At the AM05 level, Co6ZnGaGe4 (space group P6/mmm) shows a net moment of 0.06 μB/atom.

According to LDA (VWN), L10 MnNi (space group P4/mmm) has a net moment of 0.00 μB/atom.

According to r2SCAN, Al2RuTi (space group Fm-3m) has a net moment of 0.14 μB/atom.

At the LDA level, CaIr2O6 (space group P-31m) shows a net moment of 0.21 μB/atom.

According to sX-LDA, Cl3Pu (space group P63/m) (+1.5% biaxial strain parallel to (0001)) has a net moment of 1.25 μB/atom.

According to r²SCAN+SOC, B2 CoHf (using the CoIn cell parameters) has a net moment of 0.49 μB/atom.

According to PBEsol, AgAl3FeMn (space group I4/mmm) has a net moment of 0.38 μB/atom.

According to v2-sregTM, Ca2Co3Au (space group R-3m) has a net moment of 0.62 μB/atom.

According to r2SCAN, Hf4Fe (space group I4/m) (at 6 GPa) has a net moment of 0.07 μB/atom.

At the LDA level, MnRh2Al3 (space group P4/mmm) (+0.75% biaxial strain in the (001) plane) shows a net moment of 0.24 μB/atom.

According to HSE06, Ag2IrTi (space group P4/mmm) has a net moment of 0.27 μB/atom.

According to optB88-vdW, Co2GeNi2Si (space group P4mm) (using the Pd2Ni2GeSi cell parameters) has a net moment of 0.24 μB/atom.

According to HSE12, Mg2O3V (space group C2/m) has a net moment of 0.00 μB/atom.

At the r2SCAN level, CrPt2Pd (space group P4/mmm) shows a net moment of 0.75 μB/atom.

According to HSE06, CaMn2Sn2 (space group I4/mmm) (on the lattice of BaMn2Sn2) has a net moment of 0.00 μB/atom.

According to HSE06, GaInTiY (space group F-43m) (remark: not the ground state) has a net moment of 0.47 μB/atom.

According to vdW-DF, AuCo4Lu (space group F-43m) has a net moment of 0.92 μB/atom.

According to BEEF-vdW, VPdGa (space group P-62m) has a net moment of 0.18 μB/atom.

At the r2SCAN level, AlMn2Si (space group Immm) shows a net moment of 1.20 μB/atom.

According to r²SCAN+rVV10, Co3Fe2Ni (space group P4mm) has a net moment of 1.93 μB/atom.

According to r²SCAN+rVV10, Fe2Ga2S5 (space group P-3m1) (-1.2% uniaxial deformation along [11-20]) (remark: not the ground state) has a net moment of 0.89 μB/atom.

According to LDA, Cu2MnSe4Si (space group I-42m) (+1.6% biaxial strain parallel to (001)) has a net moment of 0.62 μB/atom.

According to LDA, CaO6RuSr2 (space group I4/m) has a net moment of 0.17 μB/atom.

According to PBEsol+SOC, B2CuO4 (space group C2/c) (remark: not the ground state) has a net moment of 0.14 μB/atom.